Calculated properties

Crystal & System & Method & Calculated band gap [eV] \\
\hline
WMoO6 & sheet, +1.5% uniaxial strain along a shortest lattice vector & PBEsol+U & 1.3 \\